crystal  system  functional  remark  ¹¹⁵In nuclear quadrupole coupling constant (C_Q) [MHz]  quadrupole asymmetry parameter η
am-InGaZnO4  In atom (bonded to 7 O; to 6 O without the defect; 3.08 Å from the defect) at interstitial H (charge -1; as a hydroxyl; nearest metals In at 2.4 Å, Zn at 2.5 Å, Ga at 2.6 Å, Zn at 2.9 Å and In at 3.0 Å)  r2SCAN  such values missed their lab check, which had only other elements; a learned potential made the glass; the structure isn't a minimum in HSE06; it may ionize in a larger cell; metals trap two of the electrons, and in HSE06 such forms are almost never as stable as charge +1; the sign means little, as η is near 1  298  0.98